A surface Hf atom (bonded to 6 O; 0.9 Å below the adsorbate-free surface's top heavy atom) beside intact adsorbed Ru(EtCp)2 on clean m-HfO2(001) (at a coverage of 0.95/nm²) was studied in r²SCAN on r²SCAN+rVV10 geometries (remark: the surface is metastable, as it has a lower form; partly dissociated, with a bond stretched by over 18%; a bond of the surface opens), where its ground-state partial charge on Hf from Bader analysis equals 2.65 e.

Within r²SCAN, a Hf atom (bonded to 4 O at 2.01 to 2.10 Å, 1 H at 2.29 Å and 1 N at 2.43 Å; bonded to the added H; 2.5 Å into the monoclinic HfO2(001) from the electrode's outer plane) at interstitial H (1.8 Å into the monoclinic HfO2(001) from the electrode's outer plane) in a stack of monoclinic HfO2(001) between TaN(001) electrodes (remark: one small model of the interface; the stack has a lower, rebuilt form) is found to have a Bader partial charge q of hafnium (ground state) of 2.65 e and an electron gain Δn at the core-hole site (bands within ~1 eV of EF) of 0.70.

Within r²SCAN on r²SCAN+rVV10 geometries, a Hf atom (bonded to 4 O, and to 3 O of the surface) of intact adsorbed Hf(OiPr)4 on am-Al2O3 with a surface OH concentration of 7.2 per nm² (at a coverage of 0.45/nm²) (remark: one small patch, and a learned potential made the glass; the surface is metastable, as it has a lower form) is found to have a ground-state partial charge on Hf from Bader analysis of 2.64 e, a Bader charge on core-ionised Hf, counting the hole's positive charge of 2.77 e and a Bader electrons gained by the adsorbate upon core-hole creation (overestimates the charge transfer) of 0.19.

Within r²SCAN on r²SCAN+rVV10 geometries, a Hf atom (bonded to 4 O, and to Mo of the surface) of intact adsorbed Hf(OtBu)4 on clean Mo(110) (at a coverage of 0.65/nm²) is found to have a ground-state partial charge on Hf from Bader analysis of 2.09 e, a Bader charge on core-ionised Hf, counting the hole's positive charge of 1.75 e and a Bader electrons gained by the adsorbate upon core-hole creation (overestimates the charge transfer) of 1.20.